Calculated properties

[r²SCAN] Ti2Rh (1 1 0) surface (No. 139), Ti2Rh termination above Ti2Rh: Δz of surface Ti (positive away from the slab center) = -0.03 Å, Δz of surface Rh (positive away from the slab center) = -0.11 Å
[r²SCAN] BiMgO(AsO4) (P-1), (100) surface, ending in BiO over O: Δz of surface Bi (positive away from the slab center) = -0.12 Å, Δz of surface O (positive away from the slab center) = 0.00 Å
[r2SCAN+rVV10] ordered Ga0.75Al0.25Sb (1 0 0) surface (No. 215), half a layer of Ga termination above 2 Sb: Δz of surface Ga (positive away from the slab center) = -1.33 Å
[r²SCAN] Ti2N2S (P63/mmc), (0001) surface, ending in half a plane of S over Ti: Δz of surface S (positive away from the slab center) = -0.16 Å
[r²SCAN] Li3HoSb2 (10-10) surface (No. 164), Li (out of LiSb) termination above Sb (out of LiSb) and LiHo: Δz of surface Li (positive away from the slab center) = 0.10 Å
[r2SCAN+rVV10] antifluorite Rb2S (1 1 1) surface, Rb termination above S: Δz of surface Rb (positive away from the slab center) = 0.02 Å
[r²SCAN] Ca4Ta2O9 (1 0 -3) surface (No. 14), Ca2Ta2O5 termination above O: Δz of surface Ta (positive away from the slab center) = -0.23 Å
[r2SCAN+U] Fe(TeO3)F (P21/c), (011) surface, ending in F over F and TeO: Δz of surface F (positive away from the slab center) = 0.47 Å
[r2SCAN+rVV10] Sr5TeSe4 (I4/m), (310) surface, ending in Sr over Sr3TeSe4: Δz of surface Sr (positive away from the slab center) = -0.07 Å
[r²SCAN] Cd2OSe (1 0 1) surface (No. 122), half a layer of Cd termination above Se: Δz of surface Cd (positive away from the slab center) = -0.66 Å
[r²SCAN] Sc2TiO5 (Cmc21), (110) surface, ending in 2 O over O: Δz of surface O (positive away from the slab center) = -0.04 Å
[r2SCAN+rVV10] ordered Cs0.4Li0.6I (0 0 1) surface (No. 12), half a layer of I termination above I and Li: Δz of surface I (positive away from the slab center) = 0.14 Å
[r²SCAN] BaAu2Al (1 0 1) surface (No. 62), Au termination above Ba and Au: Δz of surface Au (positive away from the slab center) = -0.23 Å
[r2SCAN+U] NiGa2O4 (Imma), (110) surface, ending in half a plane of Ga over NiGaO4: Δz of surface Ga (positive away from the slab center) = -0.89 Å
[r2SCAN+rVV10] MnF5 (0 0 1) surface (No. 4), half a layer of F termination above F, Mn, half a layer of F and F (remark: The electron affinity lies outside the usual range, so it may be wrong): Δz of surface F (positive away from the slab center) = -0.01 Å
[r2SCAN+rVV10] C5H10N7NaO2 (P-1), (010) surface, ending in H (out of CH) over CN, H, half a plane of N, C, CH, H, N, H, C, C (out of CH) and H: Δz of surface H (positive away from the slab center) = 0.04 Å
[r²SCAN] chalcopyrite AgAlS2 (1 0 2) surface, S termination above Ag2Al2S2: Δz of surface S (positive away from the slab center) = 0.35 Å
[r²SCAN] Sr2Mg17 (10-10) surface (No. 194), half a layer of Sr2Mg2 termination above 2 Mg: Δz of surface Sr (positive away from the slab center) = -0.24 Å, Δz of surface Mg (positive away from the slab center) = -0.13 Å
[r²SCAN] LaScGe (I4/mmm), (101) surface, ending in half a plane of Sc over La: Δz of surface Sc (positive away from the slab center) = -0.12 Å
[r2SCAN+rVV10] ordered CdTe0.75S0.25 (1 1 0) surface (No. 31), CdS termination above CdTe: Δz of surface S (positive away from the slab center) = -0.03 Å, Δz of surface Cd (positive away from the slab center) = -0.64 Å
[r²SCAN] Cu2ZrF8 (0 0 1) surface (No. 23), Cu termination above 2 F: Δz of surface Cu (positive away from the slab center) = -0.88 Å
[r²SCAN] Ca2AgSi3 (0 0 1) surface (No. 69), half a layer of Ca termination above AgSi: Δz of surface Ca (positive away from the slab center) = -0.30 Å
[r²SCAN] Ba3Sc(CO3)F7 (0 1 0) surface (No. 63), Sc termination above 4 F and 2 Ba: Δz of surface Sc (positive away from the slab center) = -0.34 Å
[r2SCAN+rVV10] SO3 (1 0 0) surface (No. 14), 2 O termination above S: Δz of surface O (positive away from the slab center) = 0.03 Å
[r2SCAN+rVV10] YAg3Te3 (10-10) surface (No. 148), half a layer of YAg3Te3 termination above YAg3Te3: Δz of surface Te (positive away from the slab center) = 0.09 Å, Δz of surface Y (positive away from the slab center) = -0.72 Å
[r²SCAN] BaMn2P2 (1 0 1) surface (No. 139), P termination above Mn: Δz of surface P (positive away from the slab center) = -0.11 Å
[r2SCAN+rVV10] Ba2Sr3Sb4 (1 0 0) surface (No. 14), Sb termination above Ba: Δz of surface Sb (positive away from the slab center) = -0.12 Å
[r²SCAN] FeCo3Ga2 (P-3m1), (10-11) surface, ending in 0.5 Co (out of 3 Co) over half a plane of Ga, 2.5 Co (out of 3 Co) and Fe2Ga: Δz of surface Co (positive away from the slab center) = -0.31 Å
[r²SCAN] AlSiCN (11-20) surface (No. 156), AlSiCN termination above AlSiCN: Δz of surface Al (positive away from the slab center) = -0.12 Å, Δz of surface Si (positive away from the slab center) = -0.27 Å, Δz of surface C (positive away from the slab center) = 0.02 Å, Δz of surface N (positive away from the slab center) = -0.06 Å
[r²SCAN] monoclinic MgWO4 (1 1 0) surface, O termination above O: Δz of surface O (positive away from the slab center) = 0.15 Å
[r²SCAN] RbSbO2 (0 1 0) surface (No. 15), Rb termination above Sb: Δz of surface Rb (positive away from the slab center) = -0.07 Å
[r²SCAN] Y7Pd2Se2 (0 1 0) surface (No. 44), half a layer of YSe2 termination above Y: Δz of surface Y (positive away from the slab center) = -0.24 Å, Δz of surface Se (positive away from the slab center) = -0.13 Å